First-principles data

bare tetragonal W2N(001), of the β-Mo2N type, recoil ejection of N from the surface, topmost N, bonded to 5 W atoms of the slab, initial velocity along the outward normal, 1.46 nm² supercell, T = 0 K / r2SCAN molecular dynamics (remark: not checked against measurements) / critical recoil energy 8.30 eV / ratio of threshold recoil energy to frozen-atom removal energy 1.02
rearranged form of amorphous SiO2 with free OH, then modified (added HCl: 2.8 per nm²), recoil ejection of HCl from the surface, kick along the outward normal to the group HCl as a whole, which has no covalent bonds to the surface and whose Cl lies 1.35 Å below the highest atom, 1.45 nm² cell at 0 K / r2SCAN molecular dynamics (remark: not checked against measurements; a learned potential made the glass) / critical recoil energy 0.693 eV / ratio of threshold recoil energy to frozen-atom removal energy 0.97
bare β-Si3N4(10-10), recoil ejection of Si from the surface, outward normal impulse on the silicon atom, bound to the surface via 4 nitrogen neighbors and recessed 0.55 Å from the highest atom, 1.32 nm² simulation cell at 0 K / r2SCAN molecular dynamics (remark: not checked against measurements) / critical recoil energy 14.8 eV / ratio of threshold recoil energy to frozen-atom removal energy 1.10
clean Al(110) + 26.7 F/nm², recoil ejection of F from the surface, topmost F, bonded to 2 Al atoms of the slab, initial velocity along the outward normal, 0.90 nm² supercell, T = 0 K / r2SCAN molecular dynamics (remark: this method missed its lab check on differences between elements' cohesive energies; the fragment may still share charge with the slab where its flight was stopped) / critical recoil energy 9.02 eV / ratio of threshold recoil energy to frozen-atom removal energy 1.15
monoclinic HfO2(-111) hydroxylated with 2.3 nm⁻² terminal OH and 2.3 nm⁻² bridging OH, recoil ejection of Hf from the surface, outward normal impulse on the hafnium atom, bound to the surface via 6 oxygen neighbors and recessed 2.28 Å from the highest atom, 1.31 nm² simulation cell at 0 K / r2SCAN molecular dynamics (remark: not checked against measurements; it probably comes clear as an ion, and the cost of making it neutral is counted; may be off, as the trajectory didn't conserve energy well; it passes close to another atom; a weaker kick sends it skimming sideways, and might free it in the end) / minimum recoil energy for the Hf to leave as HfO2(OH) 21.5 eV
AlN(10-10), with one NH2 on each top Al and one H on each top N, recoil ejection of Al(NH2) from the surface, kick along the outward normal to the group Al(NH2) as a whole, which has 3 Al-N bonds to the surface and whose Al lies 2.49 Å below the highest atom, 0.93 nm² cell at 0 K / r2SCAN molecular dynamics (remark: not checked against measurements; may be off, as the trajectory didn't conserve energy well; the threshold for a recoil of one of its atoms alone could be quite different) / critical recoil energy 16.8 eV / ratio of threshold recoil energy to frozen-atom removal energy 1.74
clean Cu(110) + 8.4 S/nm², recoil ejection of S from the surface, topmost S, bonded to 4 Cu atoms of the slab, initial velocity along the outward normal, 0.72 nm² supercell, T = 0 K / r2SCAN molecular dynamics (remark: this method missed its lab check on differences between elements' cohesive energies) / critical recoil energy 6.13 eV / ratio of threshold recoil energy to frozen-atom removal energy 1.26
H-terminated Ge(100)-(2×1) (one H per dimer atom), recoil ejection of H from the surface, kick 50° from the outward normal at a random open azimuth to the outermost H, which has 1 H-Ge bond to the surface, 1.28 nm² cell at 0 K / r2SCAN molecular dynamics (remark: this method missed its lab check on differences between elements' cohesive energies; a weaker kick sends it skimming sideways, and might free it in the end) / critical recoil energy 3.72 eV / ratio of threshold recoil energy to frozen-atom removal energy 1.18
fluorinated rutile SnO2(110), with 4.7 terminal F and 4.7 bridging F per nm², recoil ejection of O from the surface, outward normal impulse on the oxygen atom, bound to the surface via 3 tin neighbors and recessed 2.02 Å from the highest atom, 1.29 nm² simulation cell at 0 K / r2SCAN molecular dynamics (remark: not checked against measurements) / critical recoil energy 8.79 eV / ratio of threshold recoil energy to frozen-atom removal energy 1.22
reconstructed OH-terminated amorphous InGaZnO4 after addition of HF at 6.9 per nm², recoil ejection of GaF2 from the surface, whole GaF2 group kicked along the outward surface normal, 2 Ga–O bonds to the surface, group's Ga atom 1.08 Å below the topmost atom, 1.16 nm² cell, 0 K / r2SCAN molecular dynamics (remark: not checked against measurements; a learned potential made the glass; the threshold for a recoil of one of its atoms alone could be quite different) / critical recoil energy 11.5 eV / ratio of threshold recoil energy to frozen-atom removal energy 1.65
bare C54-TiSi2(001), recoil ejection of Ti from the surface, Ti launched straight out along the surface normal, 2×Ti-Ti + 8×Ti-Si bonds, 0.07 Å under the highest atom, A = 1.57 nm², T = 0 K / r2SCAN molecular dynamics (remark: not checked against measurements; the free atom's calculated spin isn't the real one's) / critical recoil energy 6.94 eV / ratio of threshold recoil energy to frozen-atom removal energy 1.06